DFT results

At the LDA level, a neutral Mn-on-Ca antisite in a sheet of Ca2MnI6 (36-atom cell) shows an EA of 4.2 eV.